DFT results

Task: estimate the PBE+D3(BJ) result for W4S5Se3 (Pm) (Pm order with 35% unlike pairs).
Answer: lattice parameter a 5.539 angstrom, unit cell dimension b 3.199 angstrom, c 12.40 angstrom, calculated density 8.556 g/cm3, ⟨d_NN⟩ 2.439 angstrom and angle between the a and c axes of the conventional cell 90.02 deg

Task: estimate the GGA-PBEsol result for Hg2SSe (P63mc).
Answer: lattice parameter a 4.255 angstrom, c 13.94 angstrom, calculated density 7.784 g/cm3 and ⟨d_NN⟩ 2.578 angstrom

Task: estimate the GGA-PBE result for GeSiO4 (P63).
Answer: calculated bandgap 4.2 eV

Q: What does r²SCAN give for CuMgO2 (P21/m)?
A: The average volume per atom is 10 Å^3/atom.

Task: estimate the GGA-PBEsol result for MoCSi (I4mm) (+1.6% biaxial strain in the (001) plane, other dimensions held).
Answer: density of states N(E) averaged over approximately E_F ± 0.2 eV 0.433 states/eV per atom, average Fermi velocity 4.415 10⁵ m/s, E_strained − E_unstrained 6.536 meV atom⁻¹ and average in-plane normal stress (+ tensile, − compressive) 5.752 GPa

Q: What does HSE06 give for cubic lead titanium oxide (Pm-3m)?
A: The calculated bandgap is 2.7 eV.

Q: What does PW91 give for gallium(III) arsenide (-2.4% biaxial strain in the (001) plane) (remark: doubtful: the gap is so narrow that the bands may be crossed or inverted)?
A: The calculated minimum vertical band gap is 0.111 eV.
In the lab, unstrained GaAs (F-43m) shows a band gap of 1.42 eV (300 K).

Q: What does LDA give for CdBaAsF (P4/nmm) (+1% uniaxial strain along [001])?
A: The conduction-band effective mass is 0.24 m_0.

Task: estimate the PET-OMAD-S (machine-learned potential) result for PbHfBa2O6 (P4/mmm) (at 8 GPa).
Answer: average volume per atom 14 Å^3/atom

Q: What does GGA-PBE give for Ru2SnSeS2 (Pc) (+1% biaxial strain in the (010) plane)?
A: The distance from Ru to its farthest first-shell neighbor is 2.815 angstrom and the out-of-plane strain normal to (010) is -0.516 %.

Task: estimate the GGA-PBE result for a sheet of HfTiS2Se2 (+0.5% uniaxial strain along a shortest lattice vector).
Answer: E_strained − E_unstrained 0.226 meV atom⁻¹ and uniaxial membrane stress (negative in compression) 0.376 N/m

Q: What does PBE+D3 give for RbCsBr2 (R-3m)?
A: The bulk elastic modulus is 10 GPa.

Q: What does GGA-PBE give for In2GaAl3N6 (Cm) (-1.2% biaxial strain in the (001) plane)?
A: The E_strained − E_unstrained is 3.505 meV atom⁻¹ and the average in-plane normal stress (+ tensile, − compressive) is -3.700 GPa.

Q: What does SevenNet-0 (machine-learned potential) give for Sn8AuPd (C222) (remark: without LO-TO splitting)?
A: The maximum zone-center phonon frequency (no LO-TO splitting) is 125 cm-1.

Q: What does GGA-PBEsol give for zirconium titanate (I-4m2)?
A: The average volume per atom is 13 Å^3/atom.

Q: What does GGA-PBE give for Sr2TiRuO6 (P4/mmm)?
A: The density of states N(E) averaged over approximately E_F ± 0.2 eV is 0.347 states/eV per atom.

Task: estimate the PET-OMat-S (machine-learned potential) result for NaLaAg10 (P6/mmm).
Answer: bulk elastic modulus 64 GPa

Q: What does GFN1-xTB (tight binding) give for SiGe (R-3m) (+1% uniaxial strain along [0001])?
A: The E_strained − E_unstrained is 0.871 meV atom⁻¹ and the uniaxial stress (tension positive) is 1.156 GPa.

Task: estimate the rigid-ion Morse (force field) result for BaCaSn2O6 (P4/mmm) (remark: without LO-TO splitting).
Answer: maximum zone-center phonon frequency (no LO-TO splitting) 790 cm-1

Task: estimate the GGA-PBE result for GaCo2MnC (P4/mmm).
Answer: average volume per atom 11 Å^3/atom

Q: What does r²SCAN+rVV10 give for Ta3WSeTe7 (Pm)?
A: The density of states N(E) averaged over approximately E_F ± 0.4 eV is 0.495 states/eV per atom.

Task: estimate the LDA result for hafnium germanate (I-4m2).
Answer: hole conductivity effective mass (directional harmonic mean) 3.711 m_0, G_H 61.98 GPa, polycrystalline Young's modulus (Hill) 168.6 GPa, elastic modulus C11 356.0 GPa and elastic modulus C12 110.2 GPa

Q: What does LDA give for WSeTe (R3m)?
A: The average volume per atom is 22 Å^3/atom.

Task: estimate the PBE+D3 result for Al2SeS (P-6m2).
Answer: hole conductivity effective mass (directional harmonic mean) 0.557 m_0, G_H 19.08 GPa, polycrystalline Young's modulus (Hill) 48.07 GPa, elastic modulus C11 101.0 GPa and elastic modulus C12 26.19 GPa